According to HISS, N_O in low-density a-InGaZnO4 (5.53 g/cm³) (remark: a learned potential made the glass; not checked against measurements, and a related check on crystals missed) has a std. dev. of the charge-state transition level ε(+1/-1) over sites of 0.33 eV and a site-to-site spread (1σ) in the (+1/-1) defect level position above E_v of 0.38 eV.